Task: estimate the DFT-r2SCAN result for ordered In0.5Al0.5Se (space group C2/c).
Answer: theoretical Eg (direct) 1.108 eV